When F5In2OW in I4mm is calculated with PBEsol, the mean density of states in a window of roughly ±0.2 eV centred on EF is 0.600 states/eV per atom.
When MgO3Zn2 in P-3m1 ((0001) biaxial strain, ε = -0.8%) is calculated with MACE-MPA-0 (machine-learned potential), the strain energy is 1.368 meV per atom and the mean in-plane normal stress in the tension-positive convention is -2.763 GPa.
We ran PET-OMAD-S (machine-learned potential) on chalcopyrite As2CdSi (-2% strain applied along the [001] axis) and found that its strain energy is 1.385 meV per atom and its σ (uniaxial, tension positive) is -0.837 GPa.
We ran HSE06+D3(BJ) on C10H6O6 in C2/c and found that its calculated energy gap is 3.51 eV.
When Ag4Ba2GaIn3 in P-4m2 (+1% strain applied along the [110] axis) is calculated with PBEsol, the calculated energy gap is 0.00 eV.
We ran HISS on CuAuAgSn2 in P3m1 and found that its calculated energy gap is 0.00 eV.
When Ti3Cu2Ga3 in P-62m is calculated with MACE-MPA-0 (machine-learned potential), the elastic stiffness c44 is 78.26 GPa, the Poisson's ratio (Hill) is 0.299, the polycrystalline longitudinal sound velocity is 5.241 km s⁻¹, the S-wave velocity of the polycrystalline material is 2.808 km s⁻¹ and the θD^el is 377.9 K.
We ran MACE-MPA-0 (machine-learned potential) on CCrGaV in P-3m1 and found that its energy difference ΔE with respect to the P63mc ordered configuration is -8.027 meV per atom.
We ran PET-OMAD-S (machine-learned potential) on Ag2Ba2SSe4Sn in Cm and found that its bulk modulus K is 48 GPa.
We ran HSE06 on Cu2NiO4Sn in P2/m (collinear uudd ordering) and found that its net spin moment is 0.00 Bohr magnetons per atom.
When BeSc2SiN4 in I-42m is calculated with PBEsol, the bulk modulus K is 164 GPa.
We ran r2SCAN on BFe5Ge2 in I4/mcm ((100) biaxial strain, ε = +1%) and found that its net spin moment is 1.41 Bohr magnetons per atom.